FeTa2O6 (space group C2/m), (010) surface, 3.8 Å thick by PBEsol+DMFT → largest lasting magnetic moment of any d shell in the paramagnetic regime 3.841 μ_B, max. instantaneous d moment 3.866 μ_B
AgHgSI (space group P212121), (010) surface, 11.3 Å thick by DFT-LDA → EA 4.42 eV